Computed values

Q: What does ωB97M-V//ωB97X-D3(BJ) give for the gas-phase ion-pair formation e⁻ + Ru(EtCp)Et(CO) → Ru(EtCp)(CO)⁺ + C2H5⁻ + e⁻ (remark: not checked against measurements)?
A: The thermochemical threshold energy at 0 K is 9.40 eV.

Task: estimate the ωB97M-V//ωB97X-D3(BJ) result for the gas-phase dissociative electron attachment e⁻ + GeCp(OH) → GeCp⁻ (rearranged) + OH (remark: not checked against measurements).
Answer: thermochemical threshold energy at 0 K 3.75 eV